Simulation summary

We ran DFT-PBE on trigonal CrNiSTe (#156) (remark: doubtful: the run may have ended in a false, metastable or unconverged electronic or spin state) and found that its net magnetization is 0.00 μB per atom. When orthorhombic MgAg₂FeF₇ (#46) is calculated with DFT (r2SCAN), the net magnetization is 0.00 μB per atom. When monoclinic Li₄BaEu₂Pb₈ (#12) is calculated with PBE+U, the net magnetization is 0.94 μB per atom. We ran optB86b-vdW on tetragonal Fe₂PtPd (#123) ((100) plane strained biaxially by -3%) and found that its net magnetization is 1.61 μB per atom. When Fe2PtNi (P3m1) (on the lattice of Ru2PtNi) is calculated with SCAN, the net magnetization is 1.77 μB per atom. When ZrCuSiAs-type LaMnAsO (P4/nmm) (at 4 GPa) is calculated with optB88-vdW+U, the net magnetization is 0.00 μB per atom. We ran PBE+U on trigonal SrMn₂P₂O₈ (#147) and found that its net magnetization is 0.00 μB per atom. When tetragonal TiCoNiAg (#99) is calculated with DFT (r2SCAN), the net magnetization is 0.11 μB per atom.